Computed values

With RPBE at r²SCAN's lattice, we obtain for a P<sub>Ga</sub> center in gallium monoarsenide (GaAs) (q = +2, point group T<sub>d</sub>) a mean P–As distance over 4 neighbors of the defect P atom in a 64-site cell with one k-point of 2.388 Å.